reactant complex of the gas-phase reaction Hf(CH3O)3Cp + Si(OH)(CH3)(OSiH3)2 → Hf(OSi(CH3)(OSiH3)2)(CH3O)3 + CpH, singlet; second reactant: a molecular model of a silanol beside a methyl; surface modeled: a low-k organosilicate by ωB97M-V//ωB97X-D3(BJ) (remark: not checked against measurements) -> enthalpy relative to the separated reactants at 298 K -65.4 kJ/mol
amorphous Si3N4 film surface with NH2 and NH site densities of 4.3 and 4.3 nm⁻², respectively, reaction N-[C3H7Cl2Si]* + Hf(NMe2)4 → N-Hf(NMe2)3* + [C3H7Cl2Si]NMe2 (Hf(NMe2)4 = tetrakis(dimethylamido)hafnium) at a full inhibitor layer of trichloro(propyl)silane (bound by Si(nPr)Cl3 + H* → SiC3H7Cl2* + HCl; 2.6 per nm²), 1.16 nm² cell by r2SCAN+rVV10 (remark: not checked against measurements; from a constrained structure, not a true saddle; its edge-sharing tetrahedra may be unusually reactive; one patch of a glass that a learned potential made; the slab has a lower form) -> apparent barrier (transition state vs. separated reactants) 4.83 eV, activation barrier from the adsorbed state 5.63 eV
the aqueous cleavage of the Si-H bond of SiH(SiH3)2-H (a cluster model of silicon) by water, no further explicit waters, etchant at 1 mol/L, direct path with no adduct by ωB97M-V/C-PCM//B3LYP-D4 (remark: this method missed its lab check) -> free energy of the pre-reaction complex with respect to the isolated reactants at 25 °C 14.9 kJ/mol, Gibbs free energy of activation for Si–O bond formation, Si–H bond cleavage and H transfer at 25 °C relative to the separated reactants 177.8 kJ/mol, ΔG(separated reactants → product complex) at 25 °C -32.6 kJ/mol
amorphous In-Ga-Zn-O (In:Ga:Zn = 4:1:1), O atom (bonded to 3 In; 3.72 Å from the defect) at interstitial H (charge +1; as a hydroxyl; nearest metals Ga at 2.4 Å, In at 2.7 Å, In at 2.7 Å, Ga at 2.9 Å and Ga at 3.1 Å) by r2SCAN (remark: such values missed their lab check; a learned potential made the glass; the sign means little, as η is near 1) -> NQCC C_Q for ¹⁷O -4.91 MHz, quadrupole asymmetry parameter η 0.96
gas-phase dissociative electron attachment e⁻ + MgH(OiPr) → Mg(OiPr)⁻ + H by r2SCAN-D4//ωB97X-D3(BJ) (remark: not checked against measurements) -> Eth (thermochemical, 0 K) 1.69 eV
adsorbate-free Mo(110), C atom (bonded to 2 H, C and Ga) of intact adsorbed GaEt3, coverage 0.89 per nm² by PBEsol ΔSCF on r2SCAN+rVV10 geometries (remark: not checked against measurements; at best metastable, as a reacted form is lower) -> core-level C 1s binding-energy shift (relative to C bonded to 2 H, C and Ga in gaseous GaEt3, after adding the adsorbate-free surface's work function) -1.03 eV
the reaction Ru(C6H6)* + O* → Ru* + cyclo[CH(O)CHCHCHCHCH]* on Ru(10-11) by optB88-vdW//rev-vdW-DF2 (remark: this method puts whole depositions too far uphill) -> energy change of the surface reaction, each species adsorbed on its own 0.69 eV
LiCu2Si (Fm-3m), r2SCAN structure by r2SCAN + Boltzmann transport with a constant mean free path (remark: this method missed its lab check) -> normal Hall coefficient at 295 K (low field, negative for n-type conduction) 1.62 ×10⁻¹⁰ m³/C
SiO2/Al0.25Ga0.75N structure with polar interfaces, mean line of the regular Ga atoms inside the Al0.25Ga0.75N in a stack by HSE06 ΔSCF (remark: one small model of the interface) -> EB(Ga 2p, solid, from Al0.25Ga0.75N VBM) − EB(Ga 2p, GaCl3 gas, from E_vac) -11.26 eV
Cl/AlN(10-10) with 8.6 Cl atoms nm⁻² adsorbed on the originally clean surface, 0.93 nm² cell by r2SCAN+rVV10 (remark: a rebuilt layer, which a real surface needn't reach) -> mean Bader charge of added Cl bonded to 1 Al -0.81 e, mean length of the Cl-Al bonds formed by added Cl with Al coordination number 1 2.115 angstrom
amorphous In-Ga-Zn-O (In:Ga:Zn = 1:3:6), O atom (neighbours Ga at 1.87 Å (which has 4 O), Zn at 2.07 Å (4 O), Zn at 2.07 Å (4 O), In at 2.24 Å (5 O)), defect-free, quenched sample 3, 1 eV broadening, energy scale calibrated to ZnO's measured peak by r2SCAN with half a core hole (remark: not checked against measurements; a learned potential made the glass) -> O K-edge XANES peak height (absolute cross section, peak 1 of 3) 1.38 Mb, O K-edge XAS peak cross-section (peak 2 of 3) 0.87 Mb, oxygen K-edge X-ray absorption cross section at peak 3 of 3 0.69 Mb
gaseous TaCl2Br2, name: dibromodichlorotantalum by binary-encounter-Bethe (BEB) theory on Hartree-Fock orbitals with an ωB97M-V threshold (remark: not checked against measurements; Hartree-Fock's electronic state may differ from DFT's) -> total electron impact ionisation cross-section at 50 eV 16.7 Å², total electron impact ionisation cross-section at 70 eV 17.3 Å², total electron impact ionisation cross-section at 100 eV 16.5 Å², total electron impact ionisation cross-section at 200 eV 12.7 Å², total electron impact ionisation cross-section at 500 eV 7.28 Å², total electron impact ionisation cross-section at 1000 eV 4.37 Å²
Ir(111), with a quarter layer of O in fcc hollows (2×2), C atom (bonded to O and Mo, and to O of the surface) of intact adsorbed Mo(CO)6, coverage 0.98 per nm² by PBEsol ΔSCF on r2SCAN+rVV10 geometries (remark: not checked against measurements; partly dissociated, with a bond stretched by over 18%; at best metastable, as a reacted form is lower; a bond of the surface opens) -> chemical shift ΔEb of the C 1s photoelectron line after adding the work function of the surface without adsorbates, taking C attached to O and Mo in gas-phase Mo hexacarbonyl as zero -0.84 eV
hydroxylated monoclinic HfO2(-111) surface (2.3 terminal OH/nm², 2.3 bridging OH/nm²), surface O atom (bonded to Hf, and to Si of the adsorbate; accepting an H bond from O; level with the adsorbate-free surface's top heavy atom) beside the adsorbed product of the step O-H* + Si2Cl6 → O-Si(SiCl3)Cl2* + HCl (SiCl3 = trichlorosilyl), coverage 0.76 per nm² by HSE06 ΔSCF on r2SCAN+rVV10 geometries (remark: its lab check passed, but had no case like this; the product may have lower forms) -> BE(O 1s) relative to E_vac of the surface prior to adsorption (single-line experimental calibration) 535.20 eV, ΔBE(O 1s) vs. the substrate peak 0.01 eV
gaseous YI, name: yttrium monoiodide by CCSD(T)//ωB97X-D3(BJ) (remark: not checked against measurements; probably a little low, as the bonds to iodine come out too short) -> vertical electron affinity 0.60 eV, VDE (anion) 0.80 eV
Al3Li (Pm-3m), randomly placed Al atoms on Li sites, 5.8 per 100 lattice sites, or 23% of the Li sites by PBEsol -> typical nearest-neighbor distance d(Li–Li) 3.99 angstrom, typical nearest-neighbor distance from Li to Al 2.82 angstrom, typical nearest-neighbor distance d(Al–Al) 2.83 angstrom
the gas-phase dissociative electron attachment e⁻ + SnH(CF3) → Sn(CF3) + H⁻ by B2GP-PLYP-D3(BJ)//ωB97X-D3(BJ) (remark: not checked against measurements) -> Eth (thermochemical, 0 K) 1.99 eV
amorphous gallium zinc oxide with an atomic Ga:Zn ratio of 5:1, Ga atom (bonded to 5 O at 1.77 to 2.15 Å), defect-free, quenched sample 1 by r2SCAN (remark: such values missed their lab check; a learned potential made the glass) -> quadrupole interaction constant C_Q of the ⁷¹Ga nucleus 20.3 MHz, quadrupole asymmetry parameter η 0.78
pair of neutral Co and Ge atoms in vacuum, lowest electronic state found, head-on collision, by centre-of-mass energy by scalar-relativistic PBE0 (remark: not checked against measurements) -> classical turning point at 1 eV 1.696 angstrom, classical turning point at 3 eV 1.610 angstrom, classical turning point at 10 eV 1.441 angstrom, classical turning point at 30 eV 1.232 angstrom, classical turning point at 100 eV 0.992 angstrom, classical turning point at 300 eV 0.774 angstrom
elementary step CH2CHCH* → C2H2* + CH2* on Si-terminated RhSi(011) in the MnP structure (b < a < c setting) by rev-vdW-DF2 (remark: this method missed its lab check) -> forward barrier Ea,fwd, referenced to the adsorbed reactant 1.68 eV
amorphous In-Ga-Zn-O (In:Ga:Zn = 1:1:2), O atom (bonded to 1 In, 1 Ga and 2 Zn at 1.84 to 2.32 Å), defect-free, quenched sample 6 by r2SCAN with semicore states (remark: such values missed their lab check; a learned potential made the glass) -> NQCC C_Q for ¹⁷O 1.92 MHz
Zr in place of one Al atom in the top plane of the Al-terminated RuAl(100) surface by RPBE on rescaled rev-vdW-DF2 geometries (remark: the same calculation in rev-vdW-DF2 missed its lab check on pure metals) -> Zr_Al defect formation energy with chemical potentials from solid Zr and solid Al -0.13 eV, solute segregation energy (zero at the corresponding site 5.8 Å deep, negative where this site is more stable) -0.06 eV
amorphous InGaZnO4 (cooled at 270 K/ps), O atom (bonded to 2 In, 1 Ga and 1 Zn; 3.55 Å from the defect) at interstitial H (charge +1; as a hydroxyl; nearest metals Zn at 2.5 Å, Zn at 2.5 Å, In at 2.7 Å, Ga at 3.0 Å and Ga at 3.0 Å) by LAK on r2SCAN geometries (remark: such values missed their lab check; a learned potential made the glass) -> NQCC C_Q for ¹⁷O 5.15 MHz
gas-phase reaction SiH3N(C(CH3)(NCH3))(CH3) → CH3NC(CH3)NCH2 + SiH4 by rev-vdW-DF2//PBE0-D3(BJ) (remark: not checked against measurements) -> ΔH_rxn at 298 K 161.7 kJ/mol
a free-standing (100) film of 6 cation layers cut from rutile (P42/mnm) SnO2, 2×1 cell, with 1 × (O replaced by 2 F) on each face per 30 Å² cell by LDA on r2SCAN+rVV10 geometries (remark: not checked against measurements) -> surface energy (mean of both faces, relative to the crystal and free HF and H2O at 0 K) 0.7 J/m2, energy relative to the bulk rutile (P42/mnm) phase and free HF and H2O at 0 K 235.5 meV per cation, ΔE per O → 2 F exchange vs. the bare slab (HF in, H2O out, negative if favorable) -1.502 eV, size of the vacuum-level shift from one face to the other 0.00 eV
sublimation 1/3 Ga3(NMe2)3H6(s) → GaC2H8N(g), molecular crystal, space group P21/c, 4 formula units per primitive cell by rev-vdW-DF2 (remark: this method missed its lab check on differences between like compounds; this functional's sublimation energies depend on the pseudopotentials) -> sublimation energy at 0 K without ZPE 123.0 kJ/mol, ΔH_sub(298 K) 116.6 kJ/mol
α-cristobalite SiO2(101) with 4.9 single silanols per nm², F atom (in F4HOW; bonded to W; one of 4 alike) of the adsorbed product of the step O-WF5* + H2O → O-WF4(OH)* + HF (earlier: WF6 binds at O-H and loses F as HF), coverage 0.61 per nm² by r2SCAN on r2SCAN+rVV10 geometries (remark: the product may have lower forms) -> net Bader charge of the fluorine atom in the ground state -0.60 e, initial-state F 1s CLS range over like atoms (max − min) 0.67 eV
slab of Si0.5Ge0.5(100) with OH and H bonded to the Si and Ge atoms of each dimer, respectively, on alternating sides of the row, etch step (*Ge)(*GeH)(*Si)Si(OH) + HCl(g) → (*Ge)(*GeH)SiCl(OH) + *SiH (HCl breaking the Si-Si back bond), at the Si that starts bonded to O at 1.66, Si at 2.36, Ge at 2.40 and Ge at 2.47 Å, whose 2.36 Å bond breaks, 1.22 nm² cell by HSE06-D3(BJ)//r2SCAN+rVV10 (remark: not checked against measurements; one random arrangement of the alloy) -> energy change on adsorption of the intact reactant (negative if bound) -0.50 eV, E_rxn (product minus isolated reactants) -0.54 eV
hydroxylated m-ZrO2(-111) slab carrying 4.5 bridging OH per nm², tricarbonyl(trimethylenemethane)ruthenium adsorbed, 1.33 nm² cell by ωB97M-V//r2SCAN+rVV10 (remark: not checked against measurements) -> molecular E_ads, negative for exothermic adsorption -0.82 eV
B-substituted AlN in the layered hexagonal phase, kept flat, with B at 8.33% cation-site occupancy, clamped to the wurtzite phase's (0001) plane at -1% biaxial strain, one quasi-random Al44B4N48 cell by r2SCAN (remark: not checked against measurements) -> relative energy with respect to the wurtzite film 459.7 meV per formula unit
antipolar orthorhombic (Pbca) HfO2 with Sc on 12.5% of the cation sites and compensating vacancies on 3.12% of the O sites, stress-free, one quasi-random Hf28Sc4O62 cell by PBEsol (remark: not checked against measurements) -> calculated electronic band gap (counting any defect levels) 3.7 eV
4H-SiC (P63mc), O substituting for C complexed with O substituting for C, 4H polytype, charge +1, spin 1/2, on the hexagonal site of C and the hexagonal site of C, about C1 symmetry, nucleus: C with 4 Si at 1.87 to 1.89 Å, 1.87 Å from the atom with the most spin by PBEsol on HSE06 geometries (remark: this charge is never the stable one) -> isotropic ¹³C hyperfine coupling constant 27.6 MHz, dipolar ¹³C hyperfine coupling constant T (A∥ = a_iso + 2T) 5.27 MHz, atomic spin population (Voronoi partitioning) 0.063 electrons